Task: estimate the HSE06 at r2SCAN's lattice result for Mg on Al's site next to interstitial H in alpha-Al2O3 (R-3c) (charge 0, C1 symmetry, local vibrational mode: the 3rd highest of 3, a bend or wag of H across its bond to O).
Answer: harmonic wavenumber 1035 cm-1